Simulation summary

At the r²SCAN level, SrCu2CdSb2 in P-3m1 shows a formation energy per atom of -0.38 eV atom⁻¹. At the r²SCAN level, K2IrCl2Br4 in No. 139 shows a formation energy per atom of -1.27 eV atom⁻¹.